First-principles data

Within DFT-r2SCAN, a nearest-neighbor O(C)–Mg(Si) pair in 4H-SiC in P6₃mc (4H polytype, charge -1, Cs symmetry, atom: the defect's O, with 2 Si and 1 Mg as neighbours) is found to have a highest single-atom vibrational wavenumber with all other atoms frozen of 613 1/cm, an Einstein wavenumber along the intermediate principal axis (all other atoms fixed) of 514 1/cm and an Einstein wavenumber along the softest principal axis (all other atoms fixed) of 363 1/cm.
Mg on Al's site next to N on O's site in theta-Al2O3 in C2/m (charge +1, at a 3-fold site of O, C1 symmetry, atom: the defect's N, with 1 O and 2 Al as neighbours) was studied in DFT-r2SCAN, where its highest single-atom vibrational wavenumber with all other atoms frozen equals 807 1/cm, its Einstein wavenumber along the intermediate principal axis (all other atoms fixed) equals 632 1/cm and its Einstein wavenumber along the softest principal axis (all other atoms fixed) equals 389 1/cm.